First-principles data

[LC-ωPBE-D3(BJ)/SMD//B3LYP-D4] HF-assisted hydrolysis of the Si–O bond in the SiO2 cluster model Si(OSiH3)2(OH)-OSiH3 in aqueous solution, 3 additional explicit water molecules, 1 M etchant, associative mechanism (remark: this method missed its lab check): Gibbs free energy of activation ΔG‡ at 25 °C for the greatest climb from the reactants or any previously reached minimum = 83.2 kJ mol⁻¹, log10 of the reaction rate per bond in 1/s from the Eyring equation at 25 °C with 1 M etchant = -1.8
[PBE0-D3(BJ)/SMD//B3LYP-D4] aqueous-phase reaction of F⁻ with Si(OH)2F-SiH3 (Si cluster model) that breaks the Si-Si bond, microsolvated by 3 extra waters, 1 mol/L etchant, associative route, not the most favorable path found (remark: this method missed its lab check): Gibbs free energy of activation ΔG‡ at 25 °C for the greatest climb from the reactants or any previously reached minimum = 54.3 kJ mol⁻¹
[r2SCAN-D4/SMD//B3LYP-D4] neutral Si–N bond hydrolysis in Si(NH2)3–NHSi(CH3)3 (SiCN cluster model) in water, associative mechanism, in pure water, 3 extra water molecules treated explicitly (remark: this method missed its lab check; ωB97M-V's Si-N barriers are far below those from measured etch rates): Gibbs free energy of activation ΔG‡ at 25 °C for the greatest climb from the reactants or any previously reached minimum = 66.3 kJ mol⁻¹, log10(k_Eyring/s⁻¹) per bond at 25 °C in pure water = 1.2
[r2SCAN-D4/SMD//B3LYP-D4] the aqueous cleavage of the Si-Si bond of Si(SiH3)(CH3)(OH)-SiH3 (a cluster model of silicon with carbon) by OH⁻, 3 further explicit waters, etchant at 1 mol/L, associative path (remark: this method missed its lab check; B3LYP-D4 and ωB97M-V disagree, so the saddle may be misplaced): Gibbs free energy of activation ΔG‡ at 25 °C for the greatest climb from the reactants or any previously reached minimum = 64.7 kJ mol⁻¹, log10 of the reaction rate per bond in 1/s from the Eyring equation at 25 °C with 1 M etchant = 1.5